Computed values

formula, space group, case, method, average electron effective mass [m₀]
AlGaS2Se, Cmc2_1, "+1.6% biaxial strain in the (010) plane, other dimensions held", GLLB-SC, 0.45
C4H4Cl2, P-1, -, TASK, 1.61
K2CaZrSe4, P2/m, -, DFT-r2SCAN, 0.60
Se2S, P1, -, rev-vdW-DF2, 0.33